Computed values

PBEsol+SOC gives the VSmO3 (0 0 1) surface in Pnma (5.4 Å thick layer) a WF of 3.39 eV.